DFT results

Calculations on C7H14ClN10NdO6 in P-1 with r2SCAN+rVV10 yield an electron mass (at 9° from [10−1]) of 8.5 m_e, an electron mass (at 3° from [110]) of 19 m_e and an electron mass (at 15° from [01−1]) of 33 m_e.